{"compound": "substitutional Ni on the Ru site at the Σ5(310)[001] symmetric tilt grain boundary of CsCl-type RuAl", "system": "1.18 at/nm² of solute", "method": "r2SCAN + Landauer transport", "remark": "this method missed its lab check on pure metals' clean boundaries; the solute hardly binds there; the solute's site lies off the boundary plane; may not be converged", "additional specific resistance due to the solute [fΩ m²]": 0.19, "AR [fΩ m²]": 2.58, "electron reflection coefficient R (mean) [%]": 77.1, "conductance per area from the Landauer formula [×10¹⁵ S/m²]": 0.2989}
{"compound": "substitutional B at the Si site 5.4 Å below the Sc-terminated ScSi(010) surface", "system": "axes c < a < b", "method": "RPBE on rescaled rev-vdW-DF2 geometries", "remark": "the same calculation in rev-vdW-DF2 missed its lab check on pure metals; run without spin, though it may be magnetic", "B-on-Si defect formation energy E_f (chemical potentials: gas-phase BH₃ − 3/2 H₂ for B, elemental solid for Si) [eV]": 0.15}
{"compound": "neutral N atom interacting with a neutral Xe atom in vacuum", "system": "lowest-energy electronic solution found, classical scattering integral over the repulsive part of the pair potential, energy as ECM", "method": "scalar-relativistic PBE0", "remark": "not checked against measurements", "cross section for momentum transfer at an energy of 100 eV [Å²]": 3.19, "cross section for momentum transfer at an energy of 300 eV [Å²]": 1.85, "cross section for momentum transfer at an energy of 1000 eV [Å²]": 0.873, "cross section for momentum transfer at an energy of 3000 eV [Å²]": 0.388}
{"compound": "amorphous InGaZnO₄ with a low mass density of 5.24 g cm⁻³", "system": "Zn atom (bonded to 4 O at 1.92 to 2.20 Å), quenched sample no. 8, free of defects", "method": "r2SCAN with semicore states", "remark": "such values missed their lab check; a learned potential made the glass", "⁶⁷Zn quadrupolar coupling constant C_Q [MHz]": 39.3}